Computed values

Formula  Case  Theory  Remark  Initial-state O 1s binding-energy shift caused by the defect (one atom 4.1 Å from the defect's centre) [eV]  Initial-state Ga 2p binding-energy shift caused by the defect (one atom 4.2 Å from the defect's centre) [eV]  Initial-state As 3d binding-energy shift caused by the defect (one atom 4.3 Å from the defect's centre) [eV]  Initial-state O 1s binding-energy shift caused by the defect (one atom 4.4 Å from the defect's centre) [eV]  Initial-state As 3d binding-energy shift caused by the defect (one atom 4.5 Å from the defect's centre) [eV]  Initial-state Al 2p binding-energy shift caused by the defect (one atom 4.9 Å from the defect's centre) [eV]
As-terminated GaAs(001)/Al$_2$O$_3$ heterostructure  As dangling bond (backed by two Ga) with added Cl (charge 0; 0.5 Å into the GaAs from the interface; nearest its centre are As at 1.5 Å, Cl at 1.5 Å and Ga at 2.4 Å) in a stack  PBEsol on HSE06 geometries  atoms' shifts narrowly missed their lab check; one small model of the interface; the passivant doesn't stay bonded at the defect; the defect has rebonded away from its first site  0.00  -0.04  -0.07  -0.32  0.05  0.24